{"compound": "monoclinic CaNa2Br4", "space_group": "C2/m, no. 12", "method": "GGA-PBEsol", "Na–neighbour distance averaged over the 4 closest atoms [Å]": 2.898}